DFT results

According to rev-vdW-DF2//r2SCAN+rVV10, the etch step (*O)3SiF + HBr(g) → (*O)2SiBrF + *OH (HBr breaking the Si-O back bond) on amorphous SiO2 with a surface OH density of 4.1 nm⁻² (Si site with initial bond lengths Si-F 1.58 Å and Si-O 1.60, 1.61, 1.63 Å, breaking the 1.63 Å bond, 1.45 nm² cell) (remark: r2SCAN+rVV10 missed its lab check on barriers; one patch of a glass that a learned potential made; one site of one small amorphous model; the reference surface relaxed to a lower form; the surface is metastable, as it has a lower form) has an Ea (from the adsorbed state) of 1.18 eV, a ΔE‡ measured from the separated reactants of 0.91 eV, a back-reaction barrier of 1.52 eV and an overall activation energy (maximum energy increase from any state to any subsequent state) of 1.18 eV.

According to DD-r2SCAN, the (Sn_Hf–Y_Hf) defect complex in monoclinic HfO2 [P2_1/c] (most favourable atomic arrangement for each defect charge) (remark: the supercell may bias an open shell's anisotropy; not checked against measurements) has a rate of change of formation energy with (001) in-plane biaxial tensile strain at charge 0 of -104 meV/% and a dE_f/dε (uniaxial stress ∥ [100], tensile ε > 0, q = 0) of -35 meV/%.